Na3LiZr2Se6 (C2/m) by DFT-HSE06 (remark: doubtful: it includes the strain energy of another functional's geometry) => energy relative to the composition-weighted average of Na2ZrSe3 and Li2ZrSe3 in their C2/m forms 8.149 meV atom⁻¹
NaLi3Zr2Se6 (C2) by DFT-HSE06 (remark: doubtful: it includes the strain energy of another functional's geometry) => energy relative to the composition-weighted average of Na2ZrSe3 and Li2ZrSe3 in their C2/m forms 8.078 meV atom⁻¹